| Formula | Symmetry | Functional | Volume per atom [A^3/atom] |
|---|---|---|---|
| Ag₂F₆Rh | P2₁/c | DFT-r2SCAN | 16 |
| Cs5Pt2At | I4/mcm | DFT-r2SCAN | 47 |
| Ba₂CrH₆ | Fm-3m | DFT-r2SCAN | 15 |
| As₂Cs₂F₁₀O | P2₁/m | DFT-r2SCAN | 18 |
| AlCrS3 | Pnma | DFT-r2SCAN | 21 |
| Co₂CsO₁₈P₆ | C2/m | r2SCAN+U | 14 |
| C₁₀H₁₆N₈O₃ | I4₁ | r2SCAN+rVV10 | 8 |
| Ba₉Ca₂Sr₄ | P-3m1 | DFT-r2SCAN | 61 |